First-principles data

## phosphosilicate glass (PSG) with P:Si = 1:8 (Si₃₂P₄O₇₄ model), reaction Si-O + H2 → Si-H + H-O of one molecule with one Si-O bond, scission of a representative 1.63 Å bond, with 4 O around the attacked silicon and 2 Si subtending 130° at the leaving oxygen
PBE0-D3(BJ) on r2SCAN+rVV10 geometries results
remark: the same calculation in r2SCAN+rVV10 missed its lab check on reaction energies; the glass is a bond-switching model
reaction energy ΔE referenced to the isolated molecule and the bare glass, negative if favorable: 1.35 eV

## Mo [Im3̄m, No. 229], freestanding 0.45-nm-thick (110)-oriented thin film, 2-layer slab
PBEsol on rescaled r2SCAN geometries results
remark: this method missed its lab check on elements' work functions
work function: 4.49 eV

## amorphous mixed oxide of indium, gallium and zinc in the atomic proportions 4:1:1, H atom (neighbours In at 1.95 Å (which has 5 O), In at 1.96 Å (5 O); nearest O at 2.60 and 2.77 Å) at an O vacancy holding one H (charge +1; as H on metal; the missing O was bonded to 3 In and 1 Ga; nearest metals In at 2.2 Å, In at 2.3 Å, Zn at 2.8 Å, In at 2.8 Å and Ga at 3.3 Å)
HSE06 on r2SCAN geometries results
remark: such values missed their lab check, which had only other elements; a learned potential made the glass
C_Q(²H): 0.034 MHz
electric field gradient asymmetry parameter: 0.79

## decomposition of adsorbed Si(CH₃)₃(OC(CH₃)(CHC(CH₃)(O))) to adsorbed Si(CH₃)₂(OC(CH₃)(CHC(CH₃)(O))) and adsorbed CH₃ on Ru(0001)
RPBE//rev-vdW-DF2 results
remark: not checked against measurements
surface reaction energy ΔE, each adsorbate in its own cell: -0.26 eV

## gas-phase dissociative ionization e⁻ + MeCHO → CH3CO + H⁺ + 2 e⁻, parent molecule: acetaldehyde
ωB97M-V//ωB97X-D3(BJ) results
thermochemical threshold at 0 K: 17.21 eV

## gaseous Mn(CO)⁻, quintet, anion of: carbonylmanganese
B2GP-PLYP-D3(BJ)//ωB97X-D3(BJ) results
E_elec(S=3) − E_elec(S=2): 0.19 eV

## amorphous In-Ga-Zn oxide (In:Ga:Zn = 1:3:2), 36 Ga atoms, defect-free, quenched sample 7
HSE06 on r2SCAN geometries results
remark: such values missed their lab check; a learned potential made the glass
average magnitude of the ⁷¹Ga quadrupole coupling constant C_Q over all Ga atoms: 14.9 MHz
mean absolute ⁷¹Ga quadrupolar coupling constant C_Q over the 28 sites coordinated by 4 O atoms: 15.1 MHz
mean absolute ⁷¹Ga quadrupolar coupling constant C_Q over the 8 sites coordinated by 5 O atoms: 14.2 MHz

## MIM structure with a monoclinic HfO₂(010) dielectric, TiN(001) electrodes and 3.7 × 10¹⁴ cm⁻² of excess O, O atom (bonded to 4 Hf at 2.12 to 2.33 Å; 2.5 Å from the defect's centre; 4.3 Å into the monoclinic HfO2(010) from the electrode's outer plane) at an O vacancy (2.0 Å into the monoclinic HfO2(010) from the electrode's outer plane) in a stack
PBEsol ΔSCF on r2SCAN geometries results
remark: atoms' shifts narrowly missed their lab check; one small model of the interface; a lower structure may be missing
XPS binding-energy shift of O 1s from the same atom's defect-free value: 0.12 eV
ΔEB^initial(O 1s) vs. the same atom without the defect: 0.39 eV
final-state term of ΔEB(O 1s) relative to the same atom in the defect-free model: -0.27 eV